crystal, symmetry, case, functional, remark, result, measured
Sr3MoO6 (strontium molybdenum oxide), "R-3, No. 148", -, r2SCAN meta-GGA, -, volume 14.9 Å³ per atom, -
BaNb5O8, P4/m, -, "r2SCAN, from the optical spectrum", -, plasma energy of the free electrons 2.32 eV, -
Th2NiC2 (thorium nickel carbide), "I4/mmm, No. 139", -, r2SCAN meta-GGA, -, net moment 0.00 μB per atom, -
B2 osmium monosilicide, -, -, GGA-PBEsol, -, resistivity at 300 K 4.2 μΩ cm, -
Hf2TiSb (hafnium titanium antimonide), "I4/mcm, No. 140", -, r2SCAN meta-GGA, the magnetic order is undecided, largest atomic moment 0.05 μB; magnetisation 0.04 T; size of the spin polarisation at Fermi level 7 %; lead of parallel spins over the best other order 1 meV per magnetic atom, -
RbI2 (rubidium iodide), "P-1, No. 2", -, r2SCAN meta-GGA, or more, electron mass in the heaviest direction 50 mₑ; hole mass in the heaviest direction 50 mₑ, -
KPt3(CN)7, "C2, No. 5", gap: HSE06, "the Bethe-Salpeter equation (on r2SCAN's bands, from HSE06's gap)", -, photon energy of the first bright exciton (counted from HSE06's gap) 3.39 eV, -
CuReO3F2, "P21/m, No. 11", -, r2SCAN meta-GGA, -, net moment 0.00 μB per atom, -
ZnGe2As2S2, "P-3m1, No. 164", -, HSE06 hybrid DFT, -, calculated band gap 1.64 eV, -
sodium metavanadate, "R3m, No. 160", -, r2SCAN meta-GGA, -, static permittivity 17.5, "NaVO3 (α, C2/c): static permittivity 17 (single crystal, along Z)"
Ca-Mg-Cu-Tl compound Ca3Mg3CuTl2, "P-62m, No. 189", -, r2SCAN meta-GGA, -, volume 25.8 Å³ per atom, -
CrSiSe3, P312, -, r2SCAN+rVV10, -, density 4.88 g/cm³; energy above competing phases 181 meV/atom; cohesive energy 3.82 eV/atom; states at Fermi level 0.38 per eV per atom, -